With PBEsol, we obtain for the layered hexagonal polymorph of ZnO (kept unbuckled) with lithium on 8.33% of the metal sites and 4.17% of the oxygen sites vacant for charge balance (stress-free, Zn44Li4O46 SQS supercell, one configuration) (remark: not checked against measurements) an a lattice parameter of 3.423 angstrom and a cell parameter c of 4.419 angstrom.

With r2SCAN, we obtain for a V_O–2H complex near the interface of SiO2 on the polar GaN faces (1.4 Å from the N-face GaN (000-1) interface (interface 2) into the amorphous SiO2) (remark: one site in one model; not checked against measurements) an energy released on binding 2 free H atoms at constant charge +1 of 5.43 eV, an energy released on binding 2 free H atoms at constant charge 0 of 4.86 eV and an Eb relative to 2 isolated H atoms (Eb > 0 if bound), EF at the conduction band minimum of GaN of 4.86 eV.

Calculations on CF3C(O)O adsorbed on the Rh(100) surface with rev-vdW-DF2 yield a sum of net atomic Bader charges over the adsorbate of -0.58 e, a Δφ on adsorption at 1.16 nm² per adsorbate of 0.34 eV and a highest harmonic wavenumber of the adsorbate of 1536 cm^-1.

Calculations on gas-phase abstraction from ScBr3 by GeH3 to form ScBr2 and GeH3Br with PBE0-D3(BJ)//ωB97X-D3(BJ) (remark: the same calculation in ωB97M-V missed its lab check on activation energies; the saddle lies below the separated products; a lower saddle may exist) yield an activation enthalpy ΔH‡ at 298 K for the doublet pathway from isolated reactants of -3.9 kJ mol⁻¹.

Calculations on cubic NiAl (No. 221) (uniaxial tension along [100] superimposed on a constant hydrostatic pressure of 8 GPa, other stress components relaxed, stress and strain relative to the hydrostatic state) with r2SCAN (remark: past the first instability in r2SCAN) yield a minimum acoustic wave modulus ρv_min² (37.5% strain in tension) of -1.3 GPa.

With rev-vdW-DF2//r2SCAN+rVV10, we obtain for the removal of one surface atom as NH3(g) on initially bare β-Si3N4(10-10) surface at an adsorbed H coverage of 6.0 nm⁻² (surface unit cell of 1.32 nm²) (remark: not checked against measurements; a rebuilt layer, which a real surface needn't reach; an upper bound) a removal energy at the easiest site found, with any ligands taken from the surface of 4.61 eV.

Calculations on Al in place of Si at the (101) twin boundary in C54-phase TiSi2 (1.24 at./nm² of solute, a < b < c) with LAK + Landauer transport (remark: the same calculation in r2SCAN missed its lab check on pure metals' clean boundaries; may not be converged) yield a ΔγGB (specific resistance change from the clean GB) of -0.004 fΩ m², a resistance–area product (RA) of 0.961 fΩ m², a mean electron reflectance of 38.3 % and a Landauer conductance per unit area of 0.3990 ×10¹⁵ S/m².

Calculations on the Ta–N complex (Ta_Hf–N_O) in monoclinic HfO2 (on O bonded to 3 Hf at 2.08 Å on average, magnetization 1 μB per cell at charge +3 and 0 μB per cell at charge +2, not the lowest-energy form at charge +2) with DD-r2SCAN (remark: one charge is never the lowest (negative U); the pair isn't bound at some charges; such barriers missed their lab check, and real ones can be far lower) yield an electron capture barrier Eb (classical, CCD, initial charge state q = +3) of 2.08 eV and a Marcus electron-capture barrier, q = +3 of 1.62 eV.

Calculations on the Zn–Hf complex (Zn_Ga–Hf_Ga) in beta-Ga2O3 (No. 12) (most favourable atomic arrangement for each defect charge) with r2SCAN (remark: not checked against measurements) yield a relaxation volume in charge state 0 of 11.3 Å^3, a formation energy sensitivity to equibiaxial tensile strain in the (001) plane for the defect with charge 0, ∂E_form/∂ε of -170 meV/% and a dE_f/dε (uniaxial stress ∥ [100], tensile ε > 0, q = 0) of -39 meV/%.

With RPBE//r2SCAN+rVV10, we obtain for the reaction AsH2* → AsH* + H* (decomposition of an adsorbed fragment; the group's H moves to a surface As atom that is three or more bonds from its site) at two bonded surface atoms (Al-AsH2 and As-H) on AlAs (110) surface, otherwise clean (surface cell area 1.36 nm²) (remark: not checked against measurements) a ΔE_rxn of 0.95 eV.

With r2SCAN, we obtain for vacancy-mediated migration of Y in cubic Ta (No. 229) (on the Ta sublattice, in a pair with one Ta vacancy) (remark: not checked against measurements; may not be converged with the cell's size) a solute–vacancy binding energy (positive = attractive) of 1.13 eV.

Calculations on a Zn interstitial in cubic BAs (charge state +2) with HSE06 (partly with r2SCAN force constants) + T-matrix (remark: not checked against measurements) yield a lowest frequency of resonant phonon scattering, identified from phase shifts, sharp or broad of 4.1 THz.

With r2SCAN with half a core hole, we obtain for an O atom (neighbours Ga at 1.86 Å (which has 4 O), Ga at 1.87 Å (4 O), Ga at 1.94 Å (5 O)) in amorphous oxide of In and Ga in the atomic ratio 1:5 (defect-free, melt-quenched sample 3, broadened by 1 eV, energy scale aligned to the experimental peak of ZnO) (remark: such values missed their lab check; a learned potential made the glass) a leading-edge position of the O K-edge XAS at σ_abs = 0.25 Mb of 532.92 eV, an E_centroid (O K-edge XAS, 528–548 eV) of 539.23 eV, an oxygen K-edge absorption peak energy (1st of 3 peaks) of 536.4 eV, an O K-edge photoabsorption peak location (no. 2 of 3) of 538.3 eV and an O K-edge XANES peak position (peak 3 of 3) of 543.8 eV.

Calculations on the decomposition of chemisorbed or physisorbed SiClI2 to surface-bound SiClI and I on Si/Ti-terminated Ti5Si3(0001) with rev-vdW-DF2 (remark: not checked against measurements; the program warned about an electronic state) yield a ΔEr (each adsorbed species calculated separately) of -1.47 eV.

Calculations on P42/nmc tetragonal Hf0.25Zr0.75O2 containing 3.12% titanium on the metal sites (stress-free, Zr24Hf7TiO64 SQS supercell, one configuration) with PBEsol (remark: not checked against measurements) yield a mean optical dielectric constant of 5.53.

Calculations on an O atom (bonded to 2 In and 1 Ga; 2.02 Å from the defect) at interstitial H (charge -1; as a hydroxyl; nearest metals Ga at 2.7 Å, Zn at 2.7 Å, In at 2.8 Å, In at 3.0 Å and In at 3.2 Å) in non-crystalline In–Ga–Zn oxide with [In]:[Ga]:[Zn] = 10:1:1 with r2SCAN (remark: not checked against measurements; a learned potential made the glass; it may ionize in a larger cell; metals trap two of the electrons, and in HSE06 such forms are almost never as stable as charge +1; includes a lasting rearrangement of the glass; without the cell's charged background, about 0.2 eV higher per unit of positive charge; with the core hole its sign may differ) yield an initial-state contribution to the O 1s binding energy shift from the average over O atoms in the defect-free film of -0.09 eV and a change in the atom's initial-state O 1s binding energy on introducing the defect of 0.23 eV.